DFT (PBE) run on RbNiCrF₆ (Imma) finished: calculated density = 3.75 g cm⁻³, formation energy with respect to competing phases = -19 meV/atom, cohesive energy = 4.27 eV per atom
r2SCAN meta-GGA run on Nb₂CoB₂ (Immm) finished: calculated density = 8.02 g cm⁻³, cohesive energy = 6.63 eV per atom
r2SCAN meta-GGA run on TiRhGe (F-43m) finished: calculated density = 7.27 g cm⁻³, formation energy with respect to competing phases = 135 meV/atom, cohesive energy = 5.37 eV per atom, DOS at the Fermi level = 1.02 per eV per atom
r²SCAN+rVV10 run on Sb3S4I (P21/m), no spin finished: calculated density = 4.72 g cm⁻³, cohesive energy = 3.09 eV per atom